First-principles data

Q: What does DFT-r2SCAN give for DyPtSn (space group No. 189)?
A: The occupation n_5p per Sn atom is 2.9 and the band center ε_5p − EF of occupied Sn states is -3.31 eV.

Q: What does DFT-r2SCAN give for CaAgZn (space group C2/m)?
A: The occupation n_4d per Ag atom is 9.9, the band center ε_4d − EF of occupied Ag states is -5.10 eV, the occupation n_3d per Zn atom is 10 and the band center ε_3d − EF of occupied Zn states is -7.44 eV.

Task: estimate the r2SCAN+rVV10 result for C4H6NO5Rh (space group P21/c).
Answer: occupation n_2p per C atom 2.5, carbon 2p band centre (filled states only, valence band top at zero) -5.98 eV, occupation n_2p per O atom 4.5 and oxygen 2p band centre (filled states only, valence band top at zero) -5.42 eV

Task: estimate the DFT-r2SCAN result for CeRhSn2 (space group No. 63).
Answer: occupation n_5d per Ce atom 2.1, band center ε_5d − EF of occupied Ce states -2.35 eV, occupation n_4f per Ce atom 1.2, band center ε_4f − EF of occupied Ce states -0.40 eV, occupation n_4d per Rh atom 8.5 and band center ε_4d − EF of occupied Rh states -2.43 eV

Task: estimate the DFT-r2SCAN result for Au5AlBi (space group No. 123).
Answer: occupation n_5d per Au atom 9.7, band center ε_5d − EF of occupied Au states -4.84 eV, occupation n_3p per Al atom 2.4, band center ε_3p − EF of occupied Al states -4.73 eV, occupation n_6s per Bi atom 1.9 and band center ε_6s − EF of occupied Bi states -11.05 eV

Q: What does DFT-r2SCAN give for Ti4GeSi7 (space group I212121)?
A: The occupation n_3p per Si atom is 2.8 and the band center ε_3p − EF of occupied Si states is -3.99 eV.

Task: estimate the DFT-r2SCAN result for La2Ni4BiAs3 (space group No. 115).
Answer: occupation n_5d per La atom 2.3, occupation n_4f per La atom 0.2, band center ε_4f − EF of occupied La states -1.85 eV, occupation n_3d per Ni atom 8.9, band center ε_3d − EF of occupied Ni states -1.86 eV and occupation n_6s per Bi atom 1.7

Task: estimate the r2SCAN+rVV10 result for Cs3Rb2AgCl6 (space group C2/m).
Answer: occupation n_5p per Cs atom 6.0, cesium 5p band centre (filled states only, valence band top at zero) -7.25 eV, occupation n_4p per Rb atom 6.0, rubidium 4p band centre (filled states only, valence band top at zero) -9.38 eV, occupation n_4d per Ag atom 10 and silver 4d band centre (filled states only, valence band top at zero) -1.23 eV

Task: estimate the DFT-r2SCAN result for SrRh6SbAs3 (space group No. 187).
Answer: occupation n_4s per As atom 1.6, band center ε_4s − EF of occupied As states -12.09 eV, occupation n_4p per As atom 3.5 and band center ε_4p − EF of occupied As states -4.55 eV

Q: What does DFT-r2SCAN give for ScHfInAl (space group No. 99)?
A: The occupation n_5p per In atom is 2.4, the band center ε_5p − EF of occupied In states is -2.94 eV, the occupation n_3p per Al atom is 2.3 and the band center ε_3p − EF of occupied Al states is -2.70 eV.

Task: estimate the DFT-r2SCAN result for K2EuF5 (space group No. 62).
Answer: occupation n_2p per F atom 5.6 and fluorine 2p band centre (filled states only, valence band top at zero) -2.38 eV

Q: What does DFT-r2SCAN give for Ta4Rh5Ga (space group No. 47)?
A: The occupation n_4p per Ga atom is 2.2 and the band center ε_4p − EF of occupied Ga states is -4.02 eV.

Task: estimate the DFT-r2SCAN result for Sr2AlSn2 (space group No. 72).
Answer: occupation n_3p per Al atom 2.2, band center ε_3p − EF of occupied Al states -3.54 eV, occupation n_5s per Sn atom 1.5, band center ε_5s − EF of occupied Sn states -6.82 eV, occupation n_5p per Sn atom 3.6 and band center ε_5p − EF of occupied Sn states -1.53 eV

Q: What does DFT-r2SCAN give for Sc2NiAs2 (space group No. 194)?
A: The occupation n_3d per Sc atom is 1.8, the band center ε_3d − EF of occupied Sc states is -2.63 eV, the occupation n_3d per Ni atom is 8.9, the band center ε_3d − EF of occupied Ni states is -1.93 eV, the occupation n_4s per As atom is 1.6 and the band center ε_4s − EF of occupied As states is -11.49 eV.

Task: estimate the r2SCAN+U result for Ra2GdUO6 (space group Fm-3m).
Answer: occupation n_5d per Gd atom 1.3, gadolinium 5d band centre (filled states only, valence band top at zero) -3.55 eV, occupation n_4f per Gd atom 7.1, gadolinium 4f band centre (filled states only, valence band top at zero) -3.05 eV, occupation n_6d per U atom 1.8 and uranium 6d band centre (filled states only, valence band top at zero) -3.94 eV

Task: estimate the DFT-r2SCAN result for La4SnGeN (space group No. 63).
Answer: occupation n_5d per La atom 1.8, band center ε_5d − EF of occupied La states -2.19 eV, occupation n_4f per La atom 0.2, band center ε_4f − EF of occupied La states -1.92 eV, occupation n_5s per Sn atom 1.4 and band center ε_5s − EF of occupied Sn states -7.10 eV